[r²SCAN+rVV10//rev-vdW-DF2] TaN(10-11) surface reaction Ta(NH2)Cl2* → Ta(NH2)Cl* + Cl* (ε phase, N-terminated slab) (remark: the same calculation in rev-vdW-DF2 missed its lab check): transition-state energy relative to the adsorbed reactant = 0.12 eV
[r2SCAN] amorphous InGaZnO4 with a low mass density of 5.53 g cm⁻³, O atom (bonded to 1 In, 1 Ga and 1 Zn at 1.84 to 2.10 Å), defect-free, quenched sample 3 (remark: such values missed their lab check; a learned potential made the glass): ¹⁷O quadrupolar coupling constant C_Q = 5.58 MHz, asymmetry ηQ of the quadrupole coupling tensor = 0.48
[RPBE//rev-vdW-DF2] reaction MoCp(NO)* → Mo(Cp)* + NO* on Mo(321) (remark: this method puts whole depositions too far uphill): energy change of the surface reaction, each species adsorbed on its own = -0.03 eV
[LDA on r²SCAN geometries] InAs (space group P63mc), inversion domain boundary of the type IDB* on (10-10) (remark: not checked against measurements): fault energy per unit area = 158 mJ/m²
[detailed balance with unit sticking on RPBE//rev-vdW-DF2] CO(ads) on Rh(211) (remark: the same calculation in rev-vdW-DF2 missed its lab check on binding energies): log10(k_des/s⁻¹) at 200 °C = -2.3, log10(k_des/s⁻¹) at 300 °C = 0.9, log10(k_des/s⁻¹) at 400 °C = 3.0
[transition-state theory on HSE06-D3(BJ)//r²SCAN+rVV10] wz-CoO(0001) with 5.7 bridging OH nm⁻², as a model of the native oxide on cobalt, reaction Ru(tmm)(CO)3 → Ru(tmm)(CO)2* + CO (Ru(tmm)(CO)3 = tricarbonyl(trimethylenemethane)ruthenium) at a full inhibitor layer of acetylacetone (enol) (bound by Hacac + OH* → C5H7O2* + H2O; 2.8 per nm²), 1.40 nm² cell, gas at 10 Pa (remark: not checked against measurements; a higher saddle may lie on the way; with estimated vibrations): base-10 logarithm of the per-site net rate in s⁻¹ at 150 °C, assuming no competing reactions = -28.7, base-10 logarithm of the per-site net rate in s⁻¹ at 250 °C, assuming no competing reactions = -23.3, base-10 logarithm of the per-site net rate in s⁻¹ at 350 °C, assuming no competing reactions = -19.7
[HSE06 (partly with r²SCAN force constants) + T-matrix and Boltzmann transport] beta-Si3N4 (space group P63/m), H on N's site, 2c (on the threefold axis) N site, charge +2, no free-carrier scattering, 1e20 defects/cm³, 300 K, relaxation-time approximation (remark: the same calculation in r2SCAN missed its lab check on dopants that give free carriers; the defect's scattering is probably a little low; this method makes the pure crystal's conductivity far too high; rough, as a distortion around the defect is nearly unstable): vibrational frequency below which modes carry 50% of the phonon heat flux = 3.2 THz, mean free path below which phonons carry 50% of the heat = 280 nm
[PBEsol ΔSCF on r²SCAN+rVV10 geometries] amorphous Al2O3 bearing 7.2 OH groups per square nanometer, surface O atom (bonded to H and 2 Al, and to In of the adsorbate; donating an H bond to O; 1.3 Å below the adsorbate-free surface's top heavy atom) beside intact adsorbed InCl3, coverage 0.90 per nm² (remark: its lab check passed, but had no case like this; one small patch, and a learned potential made the glass; the surface is metastable, as it has a lower form; a bond of the surface opens): O 1s core-electron binding energy (CEBE) from the adsorbate-free substrate's vacuum level on a scale anchored to one measured line = 537.29 eV, O 1s BE shift from the substrate signal = 1.25 eV
[RPBE//rev-vdW-DF2] RuHOF3* + H* → RuOF3* + H2* step on the (0001) surface of Ru (remark: further bonds break past the saddle): activation energy relative to the separately adsorbed reactants = 0.87 eV
[scalar-relativistic r²SCAN] isolated system of one neutral molybdenum atom and one neutral iridium atom, lowest electronic state found: ε_HOMO(R = 0.35 Å) = -3.61 eV, ε_HOMO(R = 0.4 Å) = -2.86 eV, ε_HOMO(R = 0.45 Å) = -2.50 eV, ε_HOMO(R = 0.5 Å) = -3.56 eV, ε_HOMO(R = 0.6 Å) = -2.52 eV, ε_HOMO(R = 0.7 Å) = -3.79 eV
[ωB97M-V/SMD//B3LYP-D4 with no outer waters] [VCl(OH)2(H2O)3](aq), octahedral, triplet: vanadium–chlorine Wiberg bond order (WBO) = 0.46, vanadium–hydroxo Wiberg bond order (WBO) = 0.76, smallest WBI between V and a coordinated water molecule = 0.22, max. WBI(V–OH2) = 0.24
[HSE06 (relaxed in HSE06)] oxygen interstitial (O_i) in a-In-Ga-Zn-O with In:Ga:Zn = 1:4:1, at a site where it rests at charge 0 as a peroxide ion, with O bonded to Ga at 1.91 Å, Zn at 1.94 Å, and O bonded to Ga at 1.86 Å, In at 2.26 Å, Fermi level at the conduction band minimum, against ½O2 (remark: a learned potential made the glass; not checked against measurements, and a related check on crystals missed; one site in one model): E_form, charge state -1 = 0.25 eV, E_form, charge state -2 = -1.51 eV
[transition-state theory on optB88-vdW//r²SCAN+rVV10] amorphous SiO2 surface bearing 4.1 OH groups per nm², reaction MoOF4 → MoOF3* + F* at a full inhibitor layer of (dimethylamino)trimethylsilane (bound by SiMe3(NMe2) + H* → SiC3H9* + C2H7N; 2.8 per nm²), less one molecule per cell,, 1.45 nm² cell, gas at 10 Pa (remark: not checked against measurements; an unconfirmed saddle; one patch of a glass that a learned potential made; the product can fall back, so it assumes a further step that takes 1 s; the slab has a lower form; with estimated vibrations): base-10 logarithm of the per-site net rate in s⁻¹ at 250 °C, assuming no competing reactions = -6.4, base-10 logarithm of the per-site net rate in s⁻¹ at 400 °C, assuming no competing reactions = -8.1, base-10 logarithm of the per-site net rate in s⁻¹ at 550 °C, assuming no competing reactions = -9.1
[r2SCAN] Si (silicon) (space group Fd-3m), under a constant hydrostatic tension of 2 GPa, in tension along [100], other stresses relaxed, stress and strain counted from the hydrostatic state: transverse strain perpendicular to the loading direction and to [010] at 15% tensile strain = -2.4 %, transverse strain perpendicular to the loading direction and to [010] at 17.5% tensile strain = -2.6 %, transverse strain perpendicular to the loading direction and to [010] at 20% tensile strain = -2.7 %, transverse strain perpendicular to the loading direction and to [010] at 22.5% tensile strain = -2.8 %, transverse strain perpendicular to the loading direction and to [010] at 25% tensile strain = -3.0 %, transverse strain perpendicular to the loading direction and to [010] at 27.5% tensile strain = -3.4 %
[r²SCAN+rVV10] gaseous titanium tetrachloride (TiCl4), Ti atom (bonded to 4 Cl), isolated molecule: Ti-Cl bond distance = 2.17 Å
[r²SCAN + one-dimensional multiphonon theory with HSE06 coupling] zincite (zinc oxide), V_Zn defect, net spin 1 μB at charge -1 and 0 μB at charge -2 (remark: from an extrapolated curve; near or past the s-wave limit, so it only shows fast capture; depends on where the coupling is taken; such values missed their lab check badly, and real capture can be far faster): direct multiphonon-emission cross section for valence-band hole capture at room temperature, q = -2 = 3.1e-14 cm²
[HISS] zinc-blende gallium arsenide, Ru_Ga defect, net spin 0 μB at charge +1 and 1 μB at charge 0 (remark: such values missed their lab check): Eem for electron capture at q = +1 (vertical, if radiative) = 0.91 eV, vertical optical ionization energy, electron to the conduction band, initial charge state 0 = 1.29 eV, vertical photoluminescence energy for hole capture at charge 0 = 0.42 eV, vertical optical transition energy for hole ionization at q = +1 = 0.81 eV
[DD-r²SCAN] CuAu-I ordered InGaAs2, C_As defect, an ordered alloy, in its lowest form at each charge (remark: not checked against measurements): defect relaxation volume in charge state -1 at EF = E_VBM = -29.2 Å3, trace of the relaxation volume tensor for q = -1, EF at the CBM = -45.1 Å3, rate of change of the formation energy with equibiaxial tensile strain in (001), charge -1, Fermi level at the top of the valence band = 157 meV/%, min ∂E_form/∂ε for uniaxial stress along tetragonal [100], tension positive, minimum taken over orientations, charge state q = -1, εF = VBM = 66 meV/%, max. dE_f/dε over orientations (uniaxial stress ∥ [100], tetragonal cell, tensile ε > 0, q = -1, EF = E_VBM) = 89 meV/%
[PBEsol] polar orthorhombic (Pca21) Hf0.5Zr0.5O2 with S on 3.12% of the anion sites, stress-free, one quasi-random Hf16Zr16O62S2 cell, uniform polarization reversal with the polar and spacer layers swapping roles (remark: not checked against measurements): energy offset of the reversed-polarization state from the starting state, without dopant migration = 36.8 meV per formula unit, spontaneous polarisation along c, taken as half the switched charge = 55.8 μC/cm²
[r²SCAN on r²SCAN+rVV10 geometries] amorphous HfO2 with 6.7 OH per nm², F atom (bonded to B, and to Hf of the surface) of intact adsorbed BF3, coverage 0.84 per nm² (remark: one small patch, and a learned potential made the glass; a bond of the surface opens): F Bader charge (ground state) = -0.83 e, final-state partial charge on F from Bader analysis, including the charge of the core hole = -0.03 e, Bader electron gain ΔN of the adsorbate in response to core ionization (overestimates the transferred charge) = 0.16
[RPBE on r²SCAN geometries] TiAl3 (titanium trialuminide) (space group I4/mmm), Ta in solid solution, rich limits set by the pure elements or spontaneous vacancies, ignoring other compounds (remark: the same calculation in r2SCAN missed its lab check; this route is in doubt): equilibrium activation energy for diffusion by the Al vacancy mechanism, relative to its most stable site (Ti-rich limit) = 2.75 eV, Q (V_Al mechanism, equilibrium, Al-rich, from the most stable site) = 5.27 eV
[HSE06//r²SCAN+rVV10] restructured hydroxylated hexagonal La2O3(0001) carrying OH, following ligand exchange of 10.0 OH nm⁻² for Cl, reaction OH(surface) + 1/2 Cl2(g) → Cl(surface) + 1/2 O2(g) + 1/2 H2(g), 1.20 nm² cell (remark: not checked against measurements; a rebuilt layer, which a real surface needn't reach): avg. reaction energy, zero to current coverage = 0.85 eV
[harmonic transition-state theory on rev-vdW-DF2] dissociation of adsorbed CH3CH into adsorbed CH2CH and H on Mo/N-terminated β-Mo2N(001) (remark: this method missed its lab check on barriers): decadic logarithm of the forward rate coefficient in s⁻¹ at 200 °C = 9.0, decadic logarithm of the forward rate coefficient in s⁻¹ at 300 °C = 9.7, decadic logarithm of the forward rate coefficient in s⁻¹ at 400 °C = 10.2, log10 of the reverse reaction rate per site in s⁻¹ at unit coverages and 300 °C = 5.9
[HSE06] wurtzite GaN with Yb on 16.7% of the cation sites, stress-free, one quasi-random Ga40Yb8N48 cell, single domain (remark: not checked against measurements): piezoelectric tensor component e33 = 1.28 C m⁻², piezoelectric tensor component e31 = -0.52 C m⁻², piezoelectric tensor component e15 = -0.30 C m⁻², clamped-film piezoelectric coefficient e31,f = -1.01 C m⁻²